Computed values

When MgCdSnSe2S (#8) is calculated with HSE06, the formation energy referenced to the P3m1 phases of MgCdSnS3 and MgCdSnSe3 is 5.833 meV/atom.

When Mg2Cd2Sn2Se5S (#8) is calculated with HSE06, the formation energy referenced to the P3m1 phases of MgCdSnS3 and MgCdSnSe3 is 2.413 meV/atom.